Am2O2S in #164 / r²SCAN / volume 17.9 Å³/atom
Y3Ru2 in I4/mmm / r²SCAN+rVV10 / CIELAB lightness L* 75 / a* 2 / b* value 6 / CIELAB chroma C* 6
RbLiPr2S4 in #63 / r²SCAN+rVV10 / NN Li–S separation 2.40 angstrom / NN Pr–S separation 2.83 angstrom / NN Rb–S separation 3.33 angstrom
beta-brass (CuZn) in #221 / r²SCAN / mean atoms-in-molecules (AIM) basin volume for Cu 12.7 Å³ / mean atoms-in-molecules (AIM) basin volume for Zn 12.2 Å³